{"formula": "pristine NiSi(010) in the Pnma setting with b as the smallest lattice parameter", "case": "surface Ni atom (bonded to 4 Si, and to In of the adsorbate; 0.1 Å below the adsorbate-free surface's top heavy atom; one of 2 alike) beside reacted InMe3 (split into CH3In (on Ni and Si) and 2 × CH3 (on Si)), areal coverage of 0.89 per square nanometer", "xc": "r2SCAN ΔSCF on r2SCAN+rVV10 geometries", "remark": "its lab check passed, but had no case like this; the thin slab distorts; the surface is metastable, as it has a lower form; its calibration, in a metal, may not carry over; other products may be lower", "core-level Ni 2p3/2 binding energy (from the Fermi level, calibrated to one measured line) [eV]": 852.90}
{"formula": "pristine NiAl(110)", "case": "surface Ni atom (bonded to 6 Al and 4 Ni, and to Al of the adsorbate; 0.2 Å below the adsorbate-free surface's top heavy atom) beside intact adsorbed Al(NMe2)3, areal coverage of 1.08 per square nanometer", "xc": "PBEsol ΔSCF on r2SCAN+rVV10 geometries", "remark": "its lab check passed, but had no case like this", "core-level Ni 2p3/2 binding energy (from the Fermi level, calibrated to one measured line) [eV]": 853.05, "core-level Ni 2p3/2 binding-energy shift (relative to the substrate's own line) [eV]": 0.17}